Simulation summary

formula; symmetry; case; theory; remark; ionization potential [eV]
ScInN2; Pmmn; (010) surface, 6.9 Å film; PBEsol; -; 4.22
trigonal ordered In0.5Ga0.5N; No. 156; (11-20) slab, 5.0 Å film; HSE06@PBE; -; 6.12
hexagonal BAs; No. 194; atomically thin sheet, 2 layers; rev-vdW-DF2; -; 5.15
CaF2 (calcium fluoride); -; (010)-oriented film, about 8 Å thick, with Cl for the outermost F; PBE; -; 6.82
rhombohedral GeSb2Se2Te2; No. 160; atomically thin sheet, 1 layer; rev-vdW-DF2; doubtful; 5.03
rhombohedral ordered In0.4Ga0.6P; No. 160; (11-20) slab, 5.9 Å film; PBEsol; -; 5.34
SnGeSb4Te8; C2/m; sheet, 2 layers; HSE06@PBE; -; 4.66
Ga3PAsSb; P3m1; (11-20) surface, 8.1 Å film; LDA; -; 5.08